Simulation summary

formula  symmetry  system  functional  result
Mn2Pd5Cu  I4/mmm  Ni substituting for Cu, 1 in 4  HISS  electronic density of states near the Fermi level (within about 0.4 eV) 0.296 states/eV per atom; spin polarization near EF -17.78 %; net magnetic moment of the simulation cell (spin only) 40.37 μB; maximum site-projected spin moment 4.564 μB
FeCo2  P4/mmm  -  DFT (PBEsol)  electronic density of states near the Fermi level (within about 0.4 eV) 1.047 states/eV per atom; spin polarization near EF -68.26 %; maximum site-projected spin moment 2.702 μB
B27 TiSi  -  -  r2SCAN+D3(BJ)-ATM  electronic density of states near the Fermi level (within about 0.4 eV) 0.364 states/eV per atom
Sc2CrC2  C2/m  Co substituting for Cr, 1 in 6  HSE12s  electronic density of states near the Fermi level (within about 0.4 eV) 0.427 states/eV per atom
Sc8C3Se4O  R-3m  Br substituting for Se (site 1 of 2), 1 in 8  v2-sregTM  electronic density of states near the Fermi level (within about 0.4 eV) 0.322 states/eV per atom
Al1 As3 In4 N2  Cm  tin-for-indium substitution (Sn_In) (next to 4 As), site fraction 1/12  vdW-DF-cx  electronic density of states near the Fermi level (within about 0.4 eV) 0.116 states/eV per atom
Pd4 Sn7 Sr3  P-1  -  r2SCAN+SOC  electronic density of states near the Fermi level (within about 0.4 eV) 0.422 states/eV per atom
Pd5 Zn1  C2/m  -  r2SCAN+SOC  electronic density of states near the Fermi level (within about 0.4 eV) 1.091 states/eV per atom
Ir4 Mg3 Zr1  P4/mmm  neutral magnesium vacancy defect (Vac_Mg) (site 1 of 3), 32 atoms/cell  hybrid DFT (HSE06)  electronic density of states near the Fermi level (within about 0.4 eV) 0.336 states/eV per atom
In1 La1 Rh1  P31m  neutral antisite rhodium on the indium sublattice (Rh_In), 27 atoms/cell  hybrid DFT (HSE06)  electronic density of states near the Fermi level (within about 0.4 eV) 0.586 states/eV per atom
La3SnO2  I4/mmm  neutral La interstitial, 30-atom cell  DFT (PBEsol)  electronic density of states near the Fermi level (within about 0.4 eV) 0.501 states/eV per atom
Ga2 La1 Zr2  I4/mmm  neutral lanthanum self-interstitial (La_i), 25 atoms/cell  hybrid DFT (HSE06)  electronic density of states near the Fermi level (within about 0.4 eV) 0.729 states/eV per atom